First-principles data

one CH4 molecule on free-standing monolayer h-BN with a 16-atom hole (four rings, fused as in pyrene) whose 10 rim atoms each carry one H, the relaxed defect's two sides differ, and one is called the upper by rev-vdW-DF2 on r²SCAN+rVV10 geometries (remark: r2SCAN+rVV10 missed its lab check on the few such cases measured; the top lies outside the opening, and another way may avoid it; partly strain, at r2SCAN+rVV10's lattice constant; only a gas that has settled in a well meets a barrier) → energy of the penetration transition state with respect to the free gas -0.116 eV
one O2 molecule on free-standing monolayer 1H-MoS2 with one Mo vacancy by r²SCAN+rVV10 (remark: r2SCAN+rVV10 missed its lab check on the few such cases measured; one such state, which may not be the lowest) → dissociative chemisorption energy relative to the free gas molecule -1.37 eV